[phonons alone in PBEsol, at 300 K, with spin-orbit coupling] Nb3Se2 (I4/mmm): electron-phonon resistivity at 300 K (SOC included) = 24.75 μΩ-cm, electronic mean free path ℓ at T = 300 K with spin–orbit interaction = 7.9 nm
[phonons alone in PBEsol, at 300 K, with spin-orbit coupling] BiPtSe (P213): electron-phonon resistivity at 300 K (SOC included) = 50.84 μΩ-cm, electronic mean free path ℓ at T = 300 K with spin–orbit interaction = 5.2 nm